* Ge–Si bond cleavage in GeH3-SiH3 (a cluster model of SiGe) by HF in aqueous solution, adduct-free direct pathway, 1 M etchant, 3 added explicit waters: r²SCAN-D4/SMD//B3LYP-D4 (remark: this method missed its lab check; ωB97M-V's barriers for Ge and SiGe are far above those from measured etch rates) largest free energy barrier at 25 °C measured from the reactants or any preceding minimum 166.6 kJ mol⁻¹, per-bond log10 TST rate (rate in s⁻¹) for 1 M etchant at T = 25 °C -16.4
* amorphous In-Ga-Zn oxide (In:Ga:Zn = 2:2:1), O atom (bonded to 2 In and 1 Ga; to 3 In and 1 Ga without the defect; 1.78 Å from the defect) at interstitial H (charge -1; as a hydroxyl; nearest metals In at 2.6 Å, In at 2.6 Å, In at 2.7 Å, Ga at 2.8 Å and In at 2.8 Å): HSE06 on r²SCAN geometries (remark: such values missed their lab check; a learned potential made the glass; it may ionize in a larger cell; metals trap two of the electrons, and in HSE06 such forms are almost never as stable as charge +1) C_Q(¹⁷O) 4.20 MHz
* amorphous-phase AlN, reaction Al-N + H2O → Al-OH + H-N of one molecule with one Al-N bond, at one 1.86 Å bond picked for a low product, with the attacked Al bonded to 4 N, and the leaving N to 4 Al at angles of 94°, 101° and 139° to the bond, before the molecule comes: r²SCAN+rVV10 (remark: a learned potential made the glass) net atomic charge on the attacked Al (Bader) 2.39 e, net atomic charge of the leaving N from Bader analysis -2.36 e
* Rh(211) surface reaction step Al(CH3)3Cl(s) + Rh(CO)2(s) → Al(CH3)2Cl(s) + Rh(CH3)(CO)2(s), with (s) denoting an adsorbed surface species: RPBE//rev-vdW-DF2 (remark: this method puts whole depositions too far uphill; a pose with a barely broken bond is lower) reaction energy relative to isolated adsorbed species, without coadsorbate interactions -1.27 eV
* hydroxylated monoclinic HfO2(-111), with 2.3 terminal OH and 2.3 bridging OH per nm², reaction MoO2Cl2 → MoO2Cl* + Cl*, 1.31 nm² cell, gas at 10 Pa: transition-state theory on r²SCAN+rVV10 (remark: this method missed its lab check on sticking probabilities; no saddle was found; other bonds change too; the product can fall back, so it assumes a further step that takes 1 s) log10 of the net rate per site in s⁻¹ at 150 °C, ignoring competing reactions 0.0, log10 of the net rate per site in s⁻¹ at 250 °C, ignoring competing reactions 0.2, log10 of the net rate per site in s⁻¹ at 350 °C, ignoring competing reactions 0.4, log10 of the net rate per site in s⁻¹ at 450 °C, ignoring competing reactions 0.5
* molecular O2 at an interstitial site in a-In-Zn-O (In:Zn atomic ratio 5:1), at a void-edge site hosting molecular O2 (S = 1) at q = 0, neither O coordinated to a metal: HISS (remark: a learned potential made the glass; not checked against measurements, and a related check on crystals missed; one site in one model) E_CBM - E(0/2-) 0.99 eV
* Mn at the (10-11)[1-210] symmetric tilt boundary in hexagonal close-packed Ru, substitutional at Ru site, 7.6 solute atoms/nm²: DFT (r2SCAN) nearest-neighbour Mn–Ru spacing (minimum) 2.48 Å, smallest distance between two Mn atoms 2.70 Å, Bader charge of the Mn solute 0.62 e, additional expansion perpendicular to the boundary plane vs. the clean boundary -0.09 Å
* clean copper (100) surface, ordered monolayer of the phosphonic acid C12H27O3P (R-PO(OH)2 → RPO3H* + ½ H2, R = dodecyl), coverage 5.26 molecules nm⁻², 2 per surface cell: BEEF-vdW on rev-vdW-DF2 geometries (remark: not checked against measurements) WF of the uncoated surface 4.73 eV
* Si-terminated B20 CoSi(110) with a flat, clean surface, cut with its top layer 0.39 Å above the next (Si) layer, primitive surface cell: DFT (r2SCAN) (remark: not checked against measurements; leaves out conduction by topological surface states) electron band-switching probability on reflection 0.37
* the reaction H2O* + O* → 2 OH* on Al-terminated γ-TiAl(110): r²SCAN+rVV10//rev-vdW-DF2 (remark: not checked against measurements; the slab's lower magnetic state isn't used) reaction energy relative to isolated adsorbed species, without coadsorbate interactions 0.08 eV
* aqueous cleavage of the Si-O bond of Si(OH)3-OSO2OH (a cluster model of SiO2 in sulfuric acid) by acid hydrolysis with H3O⁺, plus 3 explicit H2O, etchant conc. 1 M, proceeding associatively: PBE0-D3(BJ)/SMD//B3LYP-D4 (remark: this method missed its lab check; probably too high, as the hydronium must stay beside the bond) largest free energy barrier at 25 °C measured from the reactants or any preceding minimum 32.8 kJ mol⁻¹, per-bond log10 TST rate (rate in s⁻¹) for 1 M etchant at T = 25 °C 7.0
* clean InP(110), reaction Ga (adatom) + In (top layer) → Ga (top layer) + In (adatom) (an adatom's exchange into the top layer), 1.47 nm² cell: HSE06-D3(BJ)//r²SCAN+rVV10 (remark: not checked against measurements) energy of the products relative to the reactants -0.43 eV, ΔE to the best-site product found -0.52 eV
* H3O⁺-assisted cleavage of the Si–O bond by HF in water for the Si(OSiH3)2Cl-OSiH3 cluster model of SiO2, 1 M pre-complexed etchant, +3 explicit H2O, associative route: ωB97M-V/SMD//B3LYP-D4 (remark: this method missed its lab check) free energy of the pre-reaction complex with respect to the isolated reactants at 25 °C 43.9 kJ mol⁻¹, activation free energy ΔG‡ from the isolated reactants to TS1 at 25 °C (H transfer with formation of the Si-F bond) 68.7 kJ mol⁻¹, G_rel of the 1st intermediate (adduct, T = 25 °C, referenced to separated reactants) 55.8 kJ mol⁻¹, relative Gibbs energy of the adduct INT2 (25 °C, separated reactants as zero) 50.2 kJ mol⁻¹, ΔG_PC relative to isolated reactants (T = 25 °C) 28.1 kJ mol⁻¹
* C_O in free-standing monolayer SnO: hybrid DFT (HSE06) (remark: not checked against measurements) formation energy when neutral (from graphite and O2 gas) 6.86 eV
* otherwise H-passivated 4H-SiC(0001) surface with bilayer-high steps, reaction F* + H* → HF(g) (recombinative desorption) at two neighbouring atoms of a step's edge (C-F and C-H), surface cell area 2.62 nm²: transition-state theory on RPBE//r²SCAN+rVV10 (remark: r2SCAN+rVV10 missed its lab check on barriers; a higher saddle may lie on the way; a spin crossing wasn't calculated; other bonds change too; the surface rearranged as it relaxed) common logarithm of the reaction rate constant over the barrier (s⁻¹) at T = 1100 °C 4.2, common logarithm of the reaction rate constant over the barrier (s⁻¹) at T = 1350 °C 5.9, common logarithm of the reaction rate constant over the barrier (s⁻¹) at T = 1600 °C 7.0
* 6-atom gold cluster on the (0001) surface of titanium, lowest-energy structure found, unreacted with the surface: DFT (PBEsol) (remark: the same calculation in r2SCAN+rVV10 missed its lab check; the program warned about an electronic state; the slab's magnetism may be an artefact) average adatom–adatom binding energy per atom of the cluster, isolated-adatom reference (positive = attractive) -0.03 eV, E_detach (one atom to an isolated adatom) -0.07 eV, formation energy per atom with respect to bulk metal -0.93 eV, E_b = (E_slab + n E_atom − E_cluster/slab)/n 4.66 eV, energy required to break up into separate 4- and 2-atom clusters on the surface -0.08 eV, energy required to break up into separate 3- and 3-atom clusters on the surface -0.12 eV
* bare W(110), MoOF4 adsorbed on a full inhibitor layer of acetylacetone (enol) (bound by Hacac → C5H7O2* + ½ H2; 2.7 per nm²), 1.48 nm² cell: transition-state theory on rev-vdW-DF2//r²SCAN+rVV10 (remark: not checked against measurements; the adsorbed precursor is ionized, so this holds only at about one per cell; with estimated vibrations) activation energy of non-dissociative desorption at 400 °C (Arrhenius) 0.77 eV, log10 of the rate constant for non-dissociative desorption in s⁻¹ at 250 °C 8.4, log10 of the rate constant for non-dissociative desorption in s⁻¹ at 400 °C 10.1, log10 of the rate constant for non-dissociative desorption in s⁻¹ at 550 °C 11.2
* ZnSe in F-43m, 90° Shockley partial, Burgers vector 1/6⟨112⟩, line along ⟨110⟩, glide plane (111), lowest core structure found, dipole array with cores 19 Å apart: HSE06 on r²SCAN geometries (remark: this method missed its lab check; may be wrong, to judge by measurements) highest occupied level relative to the bulk VBM, over both cores (bulk band gap 2.42 eV) 1.46 eV, E_LUMO − E_VBM(bulk), lowest over both cores (bulk E_g = 2.42 eV) 2.09 eV
* missing O atom with H added, near the boundary of amorphous HfO2 on amorphous InGaZn4O7, 0.6 Å deep in a-InGaZn4O7, measured from interface 1: hybrid DFT (HSE06) (remark: one site in one model; not checked against measurements) energy released on binding a free H atom, with the defect in charge state +1 both before and after 3.34 eV
* cubic SrPd3O4 in Pm-3n, r²SCAN geometry: DFT (PBEsol) (remark: it has a gap, or nearly one, in some functional, so may be no metal) Fermi velocity averaged over the Fermi surface 2.13 ×10⁵ m/s
* Si substituting for Al at the (112)[1-10] symmetric tilt grain boundary in θ-CuAl2, substituting on the most open Al site, one solute atom per 0.83 nm²: DFT (r2SCAN) (remark: not checked against measurements) solute segregation energy, referenced to a substitutional site in bulk CuAl2 (negative values favour segregation) 0.18 eV
* unsupported 6-cation-layer (001) slab cleaved from ferroelectric o-ZrO2 (Pca21), polar c axis, F⁻ adsorption on the positive face and F-for-O substitution on the negative face, 1 of each per 27 Å² surface cell: r²SCAN+rVV10 (remark: the same calculation in HSE06 missed its lab check; the k-mesh can miss a band edge) ionisation energy from the bulk band edge (polarisation's positive face) 6.60 eV, IP (bulk VBM, P⁻ surface) 7.67 eV
* aqueous conversion of [HfF(OH)2(H2O)4]⁺ (pentagonal bipyramidal, singlet) to [HfF(OH)2(H2O)3]⁺ (octahedral, singlet), equation balanced using liquid H2O: r²SCAN-D4/SMD//B3LYP-D4 with no outer waters (remark: not checked against measurements) Gibbs energy change under standard-state conditions at 25 °C -9.5 kJ mol⁻¹
* Pd at the coincidence boundary between Cu (111) and Ru (0001), solute coverage 1 atom per 0.72 nm², 13:12 coincidence cell, 16.1° rotation, Ru strained -2.7% and -2.7%: DFT (r2SCAN) (remark: not checked against measurements; an idealized interface, with no sites tried inside the Ru) solute segregation energy to the lowest-energy site from a substitutional site in bulk Cu (negative if bound) 0.03 eV
* polar orthorhombic (Pca21) HfO2 with Sc on 6.25% of the cation sites and compensating vacancies on 1.56% of the O sites, (111) film at -1% biaxial strain, one quasi-random Hf30Sc2O63 cell, single domain, axis 1 the long one and 3 along the polarization as counted from fluorite: r²SCAN+rVV10 (remark: not checked against measurements) piezoelectric constant e33 -1.31 C m⁻², piezoelectric constant e31 -1.12 C m⁻², piezoelectric constant e32 -1.34 C m⁻², piezoelectric constant e15 -0.14 C m⁻², piezoelectric constant e24 0.63 C m⁻²
* amorphous InGaZnO4 with a surface OH density of 6.9 nm⁻², I atom (bonded to In of the surface; accepting 2 H bonds from O) of reacted SiH2I2 (split into SiH2 (on O), I (on Zn) and I (on In)), surface concentration Γ = 0.86 nm⁻²: r²SCAN+rVV10 (remark: one small patch, and a learned potential made the glass; the surface is metastable, as it has a lower form; other products may be lower) d(I–In_surf) 2.74 Å, closest H···acceptor contact distance in hydrogen bonds received from O–H groups 2.87 Å, z coordinate relative to the highest non-hydrogen atom of the slab without adsorbate 0.9 Å
* the aqueous equilibrium [RuOF4(HF)] + HF ⇌ [RuF6(H2O)]: r²SCAN-D4/SMD//B3LYP-D4 with no outer waters (remark: not checked against measurements, and ωB97M-V/SMD's mean absolute error on binding constants is 8.1 log units) log K at 25 °C -18.8
* MoSi2, step along [1-10] on the (110) surface, C11b structure, unreconstructed, one layer high, from the vicinal (1 1 -1) surface with terraces 7.8 Å wide, lowest-energy edge termination in PBEsol at midway chemical potentials, whose least coordinated atom is Si with 5 neighbours, with 1 more Si atom per period than the crystal and its terraces would have: DFT (PBEsol) (remark: such dipoles came out smaller than the few measured ones) step dipole per period along the edge (positive values lower the work function) -0.143 D
* an isolated pair of neutral Ni and Y atoms, lowest electronic state found, head-on collision, by centre-of-mass energy: scalar-relativistic CCSD(T) (remark: not checked against measurements; less sure, as one determinant describes the pair poorly) minimum approach distance at an energy of 30 eV 1.240 Å, minimum approach distance at an energy of 100 eV 1.006 Å
* CoH adsorbed on Al/Co-terminated CoAl(110): RPBE//rev-vdW-DF2 (remark: the same calculation in rev-vdW-DF2 missed its lab check; may include the slab's own magnetism) formation energy relative to Co(s) and H2(g) 0.55 eV
* α-Al2O3(1-102) after hydroxylation, with 4.1 OH/nm² in terminal and 4.1 OH/nm² in bridging positions, surface O atom (bonded to Al, and to Si of the adsorbate; accepting an H bond from O; level with the adsorbate-free surface's top heavy atom) beside the adsorbed product of the step O-H* + SiMe3(NMe2) → O-SiMe3* + HNMe2, surface concentration Γ = 0.82 nm⁻²: r²SCAN+rVV10 (remark: the product may have lower forms) oxygen–aluminum bond length 1.78 Å, substrate–adsorbate bond distance d(O–Si) 1.63 Å, H···A distance as acceptor A in O–H···A 1.70 Å
* aqueous cleavage of the Si-Si bond of Si(SiH3)(PH2)(OH)-SiH3 (a cluster model of silicon with phosphorus) by water, associative pathway in pure water, 3 extra explicit H2O: ωB97M-V/C-PCM//B3LYP-D4 (remark: this method missed its lab check) free energy of the pre-reaction complex with respect to the isolated reactants at 25 °C 16.3 kJ mol⁻¹, Gibbs free energy of the intermediate (adduct) relative to the separated reactants at 25 °C 105.6 kJ mol⁻¹, Gibbs free energy of TS2 (Si–Si cleavage with 2 H transfers) relative to the separated reactants at 25 °C 117.7 kJ mol⁻¹, ΔG_PC relative to isolated reactants (T = 25 °C) -79.0 kJ mol⁻¹